Calculated properties

Task: estimate the TM result for Mg5Sc4(101) surface [I4/mmm, #139] (film 8.4 angstroms in thickness).
Answer: electronic DOS in a window of about ±0.2 eV centered on the Fermi energy 1.560 states/eV per atom

Task: estimate the PBEsol result for Ta5VRhNi [Pmm2].
Answer: K0 227 GPa

Q: What does HSE06 give for ordered Ge0.4Si0.6(001) surface [C2/c, #15] (9.3-Å-thick slab passivated with hydrogen)?
A: The theoretical energy gap is 2.01 eV.

Task: estimate the HSE06 result for Cs2AgAuF6 [I4/mmm, #139] (remark: doubtful: two programs disagree under PBEsol).
Answer: average distance from each atom to its closest neighbor 2.261 Å and average F nearest-neighbor distance 2.010 Å

Task: estimate the PBEsol result for ordered LaRuIrAs1.5P0.5 [C2, #5].
Answer: theoretical energy gap 0.00 eV

Q: What does r2SCAN give for Sr2Au2Ge3 [Cmcm, #63]?
A: The theoretical energy gap is 0.00 eV.

Task: estimate the PBEsol result for Ni2MnGa(100) surface [I4/mmm, #139] (film 7.5 angstroms in thickness).
Answer: average distance from each atom to its closest neighbor 2.444 Å, slab thickness between the outermost nuclei 5.794 Å and shortest nearest-neighbor distance 2.368 Å

Q: What does BEEF-vdW give for Mg2Zn3Ga4(110) surface [Fmmm, #69] (film 8.8 angstroms in thickness) (remark: doubtful: it includes the strain energy of another functional's geometry)?
A: The surface energy σ is 0.58 J/m2.

Task: estimate the PET-OMat-S (machine-learned potential) result for Au8Ag3Ga2 [Cmmm, #65] (remark: without LO-TO splitting).
Answer: ω_max(Γ) 187 cm-1

Task: estimate the r2SCAN result for a neutral Ti-on-Co antisite defect (Ti_Co) (next to 10 Co and 2 Ti) in TiCo8 [I4/mmm, #139] (27 atoms per supercell) (remark: doubtful).
Answer: electronic DOS in a window of about ±0.4 eV centered on the Fermi energy 0.816 states/eV per atom, near-EF spin polarization -57.70 %, net spin magnetic moment per cell 33.09 μ_B and maximum local spin moment 1.811 μ_B

Q: What does TM give for RuRh2Pt(110) surface [P4mm, #99] (film 7.6 angstroms in thickness)?
A: The electronic DOS in a window of about ±0.2 eV centered on the Fermi energy is 1.540 states/eV per atom.

Q: What does HSE06 give for Ru3Ir2Cu2Al3 [P-1, #2]?
A: The electronic DOS in a window of about ±0.4 eV centered on the Fermi energy is 0.614 states/eV per atom.

Q: What does MS-PBEl give for RbBaHgBi [F-43m, #216] (remark: doubtful: it includes the strain energy of another functional's geometry)?
A: The ΔHf is -0.60 eV/atom.

Task: estimate the HSE12s result for SbAlTe3(010) surface [P21/m, #11] (film 8.1 angstroms in thickness).
Answer: CBM depth below vacuum 4.04 eV

Task: estimate the r2SCAN result for Ti9In2GaN3 [P-3m1, #164].
Answer: mean atomic volume 14.4 Å³ per atom

Q: What does r2SCAN give for Ti2AlC [R-3m, #166]?
A: The electronic DOS in a window of about ±0.4 eV centered on the Fermi energy is 0.389 states/eV per atom.

Q: What does optB88-vdW give for TaSi2 [P3112]?
A: The electronic DOS in a window of about ±0.4 eV centered on the Fermi energy is 0.299 states/eV per atom.

Q: What does r2SCAN give for a neutral Ag-on-Pd antisite defect (Ag_Pd) (6-fold site) in PdAgO2 [C2/m, #12] (24-atom supercell, elemental reference states)?
A: The energy of formation is 2.31 eV.

Task: estimate the r2SCAN result for Cr2CoB2(101) surface [P4/mbm, #127] (film 6.5 angstroms in thickness).
Answer: net magnetic moment μ 1.01 μB per atom

Q: What does r2SCAN give for a neutral Cd-on-Te antisite defect (Cd_Te) (site 5 of 5) in Cd3Zn3SeTe5 [P3m1, #156] (36-atom supercell, elemental reference states)?
A: The energy of formation is 2.83 eV.

Q: What does r2SCAN give for the (110) surface of Ru2Ni2Cu [I4/mmm] (3.7 Å film)?
A: The surface energy σ is 2.61 J/m2.

Task: estimate the r2SCAN result for the (100) surface of LaPt2Zn2 [I4/mmm] (6.0 Å film) (remark: doubtful).
Answer: vacuum work function 3.76 eV

Q: What does PBEsol give for HfPdZn4 [P4/mmm, #123]?
A: The K0 is 123 GPa.

Q: What does HSEsol give for Fr4RbBr5 [Immm, #71]?
A: The theoretical energy gap is 4.87 eV.